compound; symmetry; case; method; remark; γ_surf [J/m^2]
(110)-oriented TiTaSi4 surface; F222; 8.3 Å thick film; DFT (PBEsol); -; 2.71
(010)-oriented silver copper sulfide surface; Cmcm; 3.4 Å thick film; PBE+D3(BJ); doubtful: it includes the strain energy of another functional's geometry; 0.61
(100)-oriented TiWO5 surface; Pmn21; 5.7 Å thick film; WC; doubtful: it includes the strain energy of another functional's geometry; 0.69
(100)-oriented RbO surface; Immm; 8.3 Å thick film; DFT (PBE); -; 0.39
H4FeO2Cl2; C2/m; (110) surface, 5.8 Å film; SevenNet-l3i5 (machine-learned potential); -; 0.13
(010)-oriented TiPdSi2 surface; P21/m; 7.1 Å thick film; DFT (PBE); -; 1.34
wurtzite AlP; P63mc; (10-10) surface, 13.3 Å film; PBE+D3; -; 0.97
MgZnO2; R-3m; (11-20) surface, 7.6 Å film; MACE-MPA-0+D3(BJ) (machine-learned potential); -; 2.20